Computed values

monoclinic gallium sesquioxide, niobium atom occupying a gallium lattice site (Nb_Ga), charge +1, spin 1/2, on the Ga site with 6 O at a mean 2.00 Å, about Cs symmetry by DD-PBE0 on HSE06 geometries -> total spin-up minus spin-down population of the Ga atoms 0.04 electrons, total spin-up minus spin-down population of the Nb atoms 0.79 electrons, total spin-up minus spin-down population of the O atoms 0.17 electrons
wurtzite gallium mononitride, lithium atom occupying a gallium lattice site complexed with interstitial lithium (Li_Ga–Li_i), charge 0, spin 1/2, about Cs symmetry by DD-PBE0 on HSE06 geometries -> total spin-up minus spin-down population of the Ga atoms -0.02 electrons, total spin-up minus spin-down population of the Li atoms 0.03 electrons, total spin-up minus spin-down population of the N atoms 0.99 electrons